Computed values

## tetragonal TaPd [P4/nmm], gallium dopant on a tantalum site, on 1 of 16 sublattice sites
r2SCAN meta-GGA results
unit-cell edge length a: 3.270 angstrom
lattice constant c: 6.090 angstrom
average distance from the impurity site to the 14 nearest atoms: 2.952 angstrom
change in average atomic volume: -0.704 %

## tetragonal V5RhPt4 [P4/mmm]
AM05 results
theoretical band gap: 0.00 eV

## In3GaSe3S, Zn substituting for Ga in a sheet, 1 in 4
r2SCAN+rVV10 results
total spin moment m_s of the cell: 1 Bohr magnetons
largest single-site spin moment (m_max): 0.134 Bohr magnetons

## monoclinic ordered W0.5Mo0.5STe [Pm], two-dimensional crystal, 1 monolayer
rev-vdW-DF2 results
theoretical direct band gap: 1.468 eV

## monoclinic ordered NaAlS0.5Se1.5 [C2], tin dopant on an aluminum site, on 1 of 8 sublattice sites
DFT (PBEsol) results
substitution energy E_sub: 2.15 eV

## tetragonal Zr4AgZn [P4/mmm], (110) surface, 4.6 Å slab
DFT (PBEsol) results
vacuum work function: 4.03 eV

## triclinic ordered OsAl0.5In0.5O4 [P-1]
SCAN+rVV10 results
D(E) averaged from about 0.4 eV below to about 0.4 eV above E_F: 0.247 states/eV per atom
spin polarization ratio near the Fermi energy: -0.39 %
largest single-site spin moment (m_max): 0.959 Bohr magnetons

## tetragonal Ti3Ni5 [P4/mmm]
DFT (PBEsol) results
D(E) averaged from about 0.2 eV below to about 0.2 eV above E_F: 0.633 states/eV per atom
polycrystalline shear modulus in the Voigt-Reuss-Hill approximation: 55.05 GPa
E_VRH: 150.5 GPa
elastic stiffness coefficient c11: 224.8 GPa
elastic stiffness coefficient c12: 201.1 GPa
elastic stiffness coefficient c13: 133.3 GPa

## tetragonal Sc2Ir5B2Si [P4/mbm], neutral scandium vacancy defect, 40-atom supercell
r2SCAN+SOC results
D(E) averaged from about 0.4 eV below to about 0.4 eV above E_F: 0.273 states/eV per atom

## cubic TiFeCoSn [F-43m], (110) surface, 4.2 Å slab
DFT (PBEsol) results
vacuum work function: 4.23 eV

## cubic VCr2Mn [F-43m], (110) surface, 4.0 Å slab
r2SCAN meta-GGA results
remark: doubtful
D(E) averaged from about 0.2 eV below to about 0.2 eV above E_F: 0.718 states/eV per atom
spin polarization ratio near the Fermi energy: -57.81 %
largest single-site spin moment (m_max): 3.498 Bohr magnetons

## monoclinic ordered MoReS2.5Se1.5 [Pm]
rVV10 results
formation enthalpy: -0.55 eV atom⁻¹